According to r2SCAN + a Boltzmann size-effect model, nickel monosilicide (NiSi) (space group Pmmn) ((001) top surface, current in that plane and perpendicular to [100], single crystal with fully diffuse surfaces, with the a axis shorter than b) (remark: not checked against measurements; its bulk resistivity comes from a calculation that missed its lab check) has a film resistivity ρ at t = 5 nm, T = 295 K of 23.3 μΩ-cm, a film resistivity ρ at t = 10 nm, T = 295 K of 17.6 μΩ-cm and a film resistivity ρ at t = 20 nm, T = 295 K of 14.3 μΩ-cm. At the CCSD(T)//PBE0-D3(BJ) level, the gas-phase reaction BMe2(OiPr) → BMe2(OH) + propene (remark: not checked against measurements) shows an enthalpy change of the reaction at 298 K of 60.1 kJ/mol. According to r2SCAN + Kubo-Greenwood on PBEsol geometries, silicon atoms randomly occupying nickel lattice sites in dinickel silicide (Ni2Si) (space group Pnma) (12.0 per 100 lattice sites, or 18% of the Ni sites, atoms at rest, averaged over directions) (remark: not checked against measurements; many defects may have changed form on relaxing; a cell changed shape, which a film might not allow) has a residual resistivity ρ_0 of 90.2 μΩ-cm and a specific residual resistivity of the defects ρ_0/c of 7.5 μΩ cm per % of sites. According to HSE06, B on C's site next to a vacancy of C in 4H-SiC (space group P63mc) (in its lowest form at each charge) (remark: not checked against measurements) has a relaxation volume for q = -1, E_F at the VBM of 2.6 Å³, a defect relaxation volume in charge state -1 at E_F = E_CBM of 2.2 Å³, a slope of defect formation energy vs. (001) biaxial tensile strain, charge state -1, Fermi level at VBM of -8 meV/%, a minimum ∂E_form/∂ε over orientations, uniaxial tension along [100] with lateral relaxation, charge state -1, Fermi level at E_v of -84 meV/% and a strain coefficient of the formation energy (tension positive) for uniaxial loading along [100] with free lateral relaxation, most positive over orientations, charge -1, Fermi level at E_V of 141 meV/%. According to RPBE//r2SCAN+rVV10, benzotriazole adsorbed on bare W(110) slab (1.13 nm² cell) (remark: not checked against measurements) has an adsorption energy for molecular (undissociated) adsorption, negative if favourable of -1.42 eV. At the transition-state theory on rev-vdW-DF2//r2SCAN+rVV10 level, the reaction PH3(g) → PH2* + H* (dissociative adsorption) at the two atoms of the upper terrace's last dimer (bare Si and bare Si) on clean Si(001)-2x1, rebonded SB-stepped (4.73 nm² cell) (remark: r2SCAN+rVV10 missed its lab check on barriers; a bare dimer is flat rather than buckled in some state; the steps were kept buckled, though a level form with spins is lower in some methods) shows a log10[k(800 °C)/s⁻¹], starting from the adsorbed state of 9.1 and a log10[k(1000 °C)/s⁻¹], starting from the adsorbed state of 9.6. According to r2SCAN+rVV10 on rev-vdW-DF2 geometries, an ordered monolayer of the silanetriol C11H26O4Si (O-H* + R-Si(OH)3 → O-Si(OH)2R* + H2O, R = 11-hydroxyundecyl) on β-Si3N4(0001) with 6.0 OH and 6.0 NH per nm² (remark: this kind of calculation missed its lab check; the silanes aren't cross-linked) has a grafting density that minimizes the energy per molecule (candidates 2 and 4) of 2.00 molecules/nm². At the rev-vdW-DF2 level, the reaction MoO2Cl* → MoO2* + Cl* on Mo/N-terminated β-Mo2N(001) (remark: this method missed its lab check) shows an activation energy (E_a) relative to the adsorbed reactant state of 0.51 eV. According to r2SCAN with HSE06 band edges + a polaron self-interaction correction, a Na_{Al} center in sapphire (alumina) has a ZPL energy for electron capture by the -1 charge state of 5.60 eV, an E_rel (e⁻ capture at q = -1) of 1.47 eV, an average phonon energy ⟨ħω⟩ for electron trapping at a defect of charge -1 of 86 meV, a lower bound on the HR factor for electron capture at charge -1 of 17.2, a classical barrier height E_b for radiationless electron capture at defect charge -1 of 2.88 eV and a photoluminescence linewidth at 300 K for recombination of a conduction-band electron with the defect in charge state -1 of 0.87 eV. According to HSE06//r2SCAN+rVV10, the reaction HCl(g) → HCl(surface, split or whole) on GaN(0001) after 1.0 HCl per nm² adsorb on a surface having three Ga–OH and one Ga–H2O per four top-layer Ga atoms (1.05 nm² cell) (remark: not checked against measurements; the polar slab has an unscreened field; the starting surface has a lower form) has an avg. reaction energy, zero to current coverage of -1.20 eV. According to r2SCAN, Vac_{O}–Zn_{Ga} in IGZO (InGaZnO4) (space group P2/m) (with its cations ordered, in its lowest form at each charge) (remark: not checked against measurements) has a relaxation volume for q = +1, E_F at the VBM of 4.5 Å³, a defect relaxation volume in charge state +1 at E_F = E_CBM of 7.7 Å³, a slope of defect formation energy vs. (001) biaxial tensile strain, charge state +1, Fermi level at VBM of -73 meV/% and a strain derivative of the defect formation energy under uniaxial tension along [100], charge state +1, Fermi level at the VBM of -43 meV/%. At the r2SCAN level, an Al_{Zr} center in m-zirconia (net spin 2 μB at charge +1 and 1 μB at charge 0) (remark: the same atoms are lower as another defect; such energies were too low in their lab check) shows a classical (Franck-Condon) emission energy for radiative electron capture at charge +1 of 3.38 eV. At the r2SCAN+rVV10//rev-vdW-DF2 level, the reaction Rh(CH2CHCHCH2)(Cp)* + O* → Rh(CH2CHCCH2)(Cp)* + OH* on Rh(111) (remark: this method puts whole depositions too far uphill; the slab's lower magnetic state isn't used) shows a ΔE_rxn (species adsorbed separately) of -0.35 eV. At the r2SCAN-D4//ωB97X-D3(BJ) level, the homogeneous gas-phase silylation step SiH3N(CH3)2 + Si2H6 → CH3N(CH3)SiH2SiH3 + SiH4 (remark: not checked against measurements) shows an enthalpy of activation at 298 K (singlet pathway, from separated reactants) of 199.9 kJ/mol. According to RPBE + transition-state theory with a kT/h prefactor, a silicon dangling bond backed by two Si and one Ge near the interface of SiO2 on Si0.5Ge0.5(001) biaxially strained to Si (0.8 Å into the Si0.5Ge0.5 from interface 2, total charge 0, reaction: Si• + HF → Si-F + H) (remark: one path at one site in one model; the released atom ends up bonded, not free; not checked against measurements) has a log10 of the forward rate constant (s⁻¹) from the ZPE-corrected barrier at 125 °C of 1.5, a log10 of the forward rate constant (s⁻¹) from the ZPE-corrected barrier at 400 °C of 6.4, a log10(k_reverse [s⁻¹]) at 125 °C, incl. ZPE of -9.9 and a log10(k_reverse [s⁻¹]) at 400 °C, incl. ZPE of -0.4. At the r2SCAN+rVV10 level, magnesium-substituted bulk Al0.67Sc0.33N in the graphite-like hexagonal phase (sheets held planar, 12.5% of cations substituted, compensated by removing 4.17% of the nitrogen) (stress-free, one quasi-random Al26Sc16Mg6N46 cell) shows an ECN of Al of 4.4, a mean bond length around Al of 1.966 Å, an ECN of Sc of 4.7, a mean bond length around Sc of 2.115 Å, an ECN of Mg of 4.0 and a mean bond length around Mg of 2.078 Å.